ordered PbS₀.₂₅Se₀.₇₅ in Cmmm, no. 65 / PBEsol / wavenumber of the lowest-lying optical phonon at the Brillouin zone centre (negative if imaginary) 23.96 1/cm
RbCrSe2 in R-3m / DD-PBE0 (remark: doubtful: the step to a band edge, which was taken from another method's bands, may not hold here) / theoretical bandgap energy 1.5 eV